First-principles data

non-crystalline InGaZnO4, In atom (bonded to 6 O at 2.14 to 2.32 Å), non-defective cell, melt-quench realization 2
functional: r2SCAN
remark: such values missed their lab check, which had only other elements; a learned potential made the glass
¹¹⁵In NQCC (C_Q): -78 MHz
EFG asymmetry parameter η: 0.70

bond scission of adsorbed CH3CH that gives CH3C* and H* on molybdenum (110)
functional: RPBE//rev-vdW-DF2
barrier height from the adsorbed reactant to the transition state: 0.09 eV

HfSiO4 (I41/amd, #141), O vacancy adjacent to F replacing O, ground-state configuration in each charge state
functional: HSE06
remark: not checked against measurements
lowest principal value of the elastic dipole tensor for q = +1, EF = E_VBM (positive = expansive): -8.4 eV
P2 (principal elastic dipole components ordered P1 ≤ P2 ≤ P3, positive = expansive), q = +1, EF = E_VBM: -3.6 eV
largest elastic dipole eigenvalue at charge +1, Fermi energy at the valence-band maximum (positive if the lattice expands): -0.1 eV

TiN (Fm-3m), step along [010] on the (100) surface, unreconstructed, one layer high, from the vicinal (601) surface with terraces 12.6 Å wide
functional: PBEsol
remark: rough, as it depends on the slab's thickness; such dipoles came out smaller than the few measured ones
dipole moment per step-edge period μ_step (positive for a work function decrease): 0.008 D